{"formula": "Na4W5S20", "sg": "P1", "xc": "r2SCAN+rVV10", "density [g cm⁻³]": 4.06, "cohesive energy of the solid [eV per atom]": 4.45}
{"formula": "triclinic AgTa2F12", "sg": "P-1, triclinic", "xc": "r2SCAN+rVV10", "E_form [eV per atom]": -3.1}